First-principles data

r²SCAN run on CaAuIn (210) [Pnma, no. 62], terminated by Au over Ca finished: tensile surface stress τ averaged over in-plane directions = 0.6 N/m
r²SCAN run on Mg5Pd2 [P63/mmc], (0001) surface, ending in half a plane of Mg over 3 Mg finished: tensile surface stress τ averaged over in-plane directions = 1.3 N/m
r²SCAN run on BaMn4O8 (121) [I4/m, no. 87], terminated by 3 O over Mn finished: tensile surface stress τ averaged over in-plane directions = 1.9 N/m
r²SCAN run on Sc6GeTe3Se2 [C2/m], (010) surface, ending in Sc2TeSe over Sc2GeTe finished: tensile surface stress τ averaged over in-plane directions = 1.1 N/m